Simulation summary

We ran r2SCAN+rVV10 on Al2SbTe in P-3m1 and found that its shear modulus is 19 GPa and its Young's modulus is 48 GPa.